Calculated properties

crystal  functional  distance to the nearest Cu atom (at the easiest hop's saddle) [Å]  height above the clean surface's outermost atom (at the easiest hop's saddle) [Å]  Bader charge (at the easiest hop's saddle) [e]  magnitude of its Hirshfeld spin moment (at the easiest hop's saddle) [μB]
single Al atom adsorbed on the Cu(100) surface at a biaxial tensile strain of 3%  r2SCAN+rVV10  2.34  1.87  0.78  0.00